Task: estimate the DD-PBE0 on HSE06 geometries result for the Mg_{Zr}-Si_{Zr} associate in baddeleyite (ZrO₂) (charge -1, spin 1/2, about C1 symmetry, nucleus: O with 3 Zr at 2.09 to 2.17 Å, 2.71 Å from the atom with the most spin) (remark: this charge is never the stable one).
Answer: isotropic ¹⁷O HFCC -7.48 MHz, axial component of the ¹⁷O hyperfine tensor, (A∥ − A_iso)/2 -6.78 MHz, ¹⁷O quadrupolar coupling constant CQ 1.16 MHz and Voronoi spin population of the atom 0.038 electrons

Q: What does PBEsol (partly with r2SCAN force constants) + T-matrix and Boltzmann transport give for H on Sb's site in zinc-blende GaSb in F-43m (neutral, H relaxed off the site, like an interstitial beside a vacancy, 1e20 defects/cm³) (remark: the same calculation in r2SCAN missed its lab check; from a small supercell, whose images affect the defect strongly; the host's gap nearly or wholly closes in this functional; rough, as an atom is too loosely held to be harmonic)?
A: The κL (300 K, defect mass perturbation only) is 21.8 W m-1 K-1 and the lattice thermal conductivity at 300 K with defect scattering from force-constant changes only is 6.48 W m-1 K-1.

Task: estimate the HISS result for the Pd_{Ti} defect in rutile TiO₂ (net magnetization 2 μB (q = +2), 1 μB (q = +1)) (remark: the same atoms are lower as another defect; depends on the cell's size; the host itself traps this carrier about as well; this method missed its lab check).
Answer: (2+/+) defect level above the top of the valence band 0.82 eV and (2+/+) defect level below the bottom of the conduction band 3.34 eV

Task: estimate the ωB97M-V/SMD//B3LYP-D4 with no outer waters result for aqueous [Sn(H3SiO4)2(OH)2(H2O)2] (octahedral, singlet, ligand bound by 2 O, protonated at O ×6; ligand, in any protonation state: silicate).
Answer: IAO-derived charge on the tin atom 1.98 e, IAO ligand charge q(H₃SiO₄), mean per ligand -0.62 e, IAO charge per coordinated OH group (avg.) -0.53 e, mean IAO charge of the aqua ligands 0.16 e and charge of the most positive hydrogen atom in the intrinsic atomic orbital basis 0.445 e

Task: estimate the PBEsol result for Y segregant at the O-terminated Cu(111)/SiO₂(0001) coincidence interface (SiO₂ as α-quartz) (interfacial solute density of one atom per 0.66 nm², 4:1 surface cells in coincidence at 0°, SiO₂ side strained by 2.8% and 2.8%) (remark: not checked against measurements; an idealized interface, with no sites tried inside the SiO2; may depend strongly on the coverage).
Answer: segregation energy at the most stable site, relative to a substitutional site in bulk Cu (negative = favorable segregation) -5.13 eV

Q: What does LC-ωPBE-D3(BJ)/SMD//B3LYP-D4 give for the splitting of Si(CH₃)(OH)₂-NHSiH₃ (model cluster for SiCN) at its Si–N bond by the HF₂⁻ anion together with the NH₄⁺ cation in aqueous medium (1 M pre-complexed etchant, +3 explicit H2O, associative route, alternative to the lowest route found) (remark: this method missed its lab check; ωB97M-V's Si-N barriers are far below those from measured etch rates)?
A: The ΔG‡ at 25 °C (maximum rise in G from the reactants or any prior minimum) is 69.5 kJ mol⁻¹.

Task: estimate the r2SCAN-D4/SMD//B3LYP-D4 result for the Si-Si bond rupture of SiF₂-Si under attack by water (with help from H₃PO₄) in aqueous solution, on an edge of a ten-atom cage of silicon with H caps, as on a (100) face (cluster model) (3 extra explicit H2O, [etchant] = 1 M, associative pathway) (remark: this method missed its lab check; the change with temperature is unreliable).
Answer: log₁₀(k_TST/s⁻¹) per bond (80 °C, [etchant] = 1 M) -0.6 and log₁₀(k_TST/s⁻¹) per bond (160 °C, [etchant] = 1 M) -0.1

Q: What does ωB97X-D3(BJ) give for the formation of Ru(NH₂NH)(OH)F₄ from RuOF₄ and N₂H₄ via gas-phase addition?
A: The Ru partial charge in the first reactant (Hirshfeld scheme) is 1.00 e, the length of the reacting H–N bond in the second reactant is 1.02 Å and the second-reactant Mayer bond order for the H–N bond that undergoes reaction is 0.99.